* Li4SrSb2 (R-3m), +4.5% shear strain between [1-100] and [0001]: r2SCAN meta-GGA minimum optical phonon frequency ω_min at the Γ point (imaginary modes negative) 66.55 1/cm
* Ag₂Cu₂TiS₄ (I-42m, tetragonal): PBE0 minimum optical phonon frequency ω_min at the Γ point (imaginary modes negative) 49.81 1/cm
* PdTe2 (P-3m1): r2SCAN meta-GGA minimum optical phonon frequency ω_min at the Γ point (imaginary modes negative) 76.48 1/cm
* Li2ZrCl6 (R-3): HSE06+D3 minimum optical phonon frequency ω_min at the Γ point (imaginary modes negative) 88.65 1/cm
* TlBiCl₆ (P312, trigonal), lattice fixed to that of InBiCl₆: rVV10 minimum optical phonon frequency ω_min at the Γ point (imaginary modes negative) 29.16 1/cm
* HfZrSbN (P-6m2, hexagonal): MACE-MPA-0 (machine-learned potential) minimum optical phonon frequency ω_min at the Γ point (imaginary modes negative) 56.97 1/cm
* Pt₂AgZn (P4/mmm, tetragonal), pressurized to 6 GPa: GGA-PBEsol minimum optical phonon frequency ω_min at the Γ point (imaginary modes negative) 79.58 1/cm
* NbAl (Fd-3m, cubic), lattice fixed to that of WAl: HSE12 minimum optical phonon frequency ω_min at the Γ point (imaginary modes negative) 251.6 1/cm
* Ge₃Si₄C₇ (R3m, rhombohedral): HSE06 hybrid DFT minimum optical phonon frequency ω_min at the Γ point (imaginary modes negative) 93.29 1/cm
* KLaSn₂O₆ (C2/m, monoclinic), lattice fixed to that of KLaTi₂O₆: r2SCAN meta-GGA minimum optical phonon frequency ω_min at the Γ point (imaginary modes negative) -107.1 1/cm, direction-averaged optical dielectric constant 3.200, long-wavelength index of refraction (isotropic average) 1.789
* GaAlAsSb (Pmc2₁, orthorhombic), +1% (100) biaxial strain, out-of-plane dimension fixed: GGA-PBEsol minimum optical phonon frequency ω_min at the Γ point (imaginary modes negative) 48.37 1/cm
* Mg₂SnSiN₄ (I-4, tetragonal): r2SCAN meta-GGA minimum optical phonon frequency ω_min at the Γ point (imaginary modes negative) 235.5 1/cm, direction-averaged optical dielectric constant 4.805, long-wavelength index of refraction (isotropic average) 2.192, double refraction (ne − no) 0.083
* TiMoGe (Pmmn, orthorhombic): GGA-PBEsol minimum optical phonon frequency ω_min at the Γ point (imaginary modes negative) 104.5 1/cm, λe-ph 0.580, 300 K electron mean free path 2.905 nm
* NaIrF₆ (R-3, rhombohedral), +1.5% strain applied along the [1-100] axis: GGA-PBEsol minimum optical phonon frequency ω_min at the Γ point (imaginary modes negative) 46.36 1/cm
* CsRbLi₂S₂ (P4mm, tetragonal): HSE06 hybrid DFT minimum optical phonon frequency ω_min at the Γ point (imaginary modes negative) 63.62 1/cm
* rock-salt CaO (Fm-3m), +3% uniaxial strain along [110]: rigid-ion Morse (force field) minimum optical phonon frequency ω_min at the Γ point (imaginary modes negative) 358.0 1/cm
* Ca₂MgO₃ (Immm, orthorhombic), pressurized to 4.5 GPa: GGA-PBEsol minimum optical phonon frequency ω_min at the Γ point (imaginary modes negative) 119.4 1/cm, direction-averaged optical dielectric constant 3.751, long-wavelength index of refraction (isotropic average) 1.937
* Cu₂AsTe (P-6m2, hexagonal): MACE-MPA-0 (machine-learned potential) minimum optical phonon frequency ω_min at the Γ point (imaginary modes negative) 72.30 1/cm
* Fe₂Al₃Ga (C2, monoclinic), ε_biax = -1% in the (001) plane: GGA-PBEsol minimum optical phonon frequency ω_min at the Γ point (imaginary modes negative) 116.3 1/cm
* Cs₂RuO₂Cl₄ (I4/mmm, tetragonal): DFT-LDA minimum optical phonon frequency ω_min at the Γ point (imaginary modes negative) -112.3 1/cm
* TaWSe₃S (Pm, monoclinic), ε_biax = -0.75% in the (001) plane: rVV10 minimum optical phonon frequency ω_min at the Γ point (imaginary modes negative) 57.94 1/cm
* Rb2MgGeTe4 (I-42m), +1.6% biaxial strain in the (100) plane, other dimensions held: GGA-PBEsol minimum optical phonon frequency ω_min at the Γ point (imaginary modes negative) 43.07 1/cm
* MgHgZn₂Te₄ (P-4m2, tetragonal): PET-OMAD-S+D3(BJ) (machine-learned potential) minimum optical phonon frequency ω_min at the Γ point (imaginary modes negative) 22.86 1/cm
* Sr₂RuAlO₆ (Fm-3m, cubic), ε_biax = +1.5% in the (001) plane: HSE06 hybrid DFT (remark: not the ground state) minimum optical phonon frequency ω_min at the Γ point (imaginary modes negative) -34.15 1/cm